First-principles data

clean Si-Co-Si trilayer-terminated CoSi₂(111), Co atom (in C4CoO4; bonded to 4 C, and to Si of the surface; Co-C 1.75 to 2.02 Å, Co-surface Si 2.28 Å) of reacted Co2(CO)8 (split into 2 × C4CoO4 (on Co and Si)), adsorbed at an areal density of 0.91/nm² by r2SCAN ΔSCF on r2SCAN+rVV10 geometries (remark: its lab check passed, but had no case like this; its calibration, in a metal, may not carry over; other products may be lower; less sure for a transition metal in a compound) -> Co 2p3/2 core-electron binding energy (CEBE) from E_F on a scale anchored to one measured line 779.67 eV
pristine Co(0001), surface Co atom (bonded to 9 Co, and to Cl of the adsorbate; 0.1 Å above the adsorbate-free surface's top heavy atom; one of 7 alike) beside the adsorbed product of the step MoCl4* → MoCl3* + Cl* (earlier: MoCl5 dissociates at its bond to Cl), adsorbed at an areal density of 1.19/nm² by RPBE ΔSCF on r2SCAN+rVV10 geometries (remark: its lab check passed, but had no case like this; its calibration, in a metal, may not carry over; the product may have lower forms; about the mean of a spin-split line) -> Co 2p3/2 core-electron binding energy (CEBE) from E_F on a scale anchored to one measured line 778.08 eV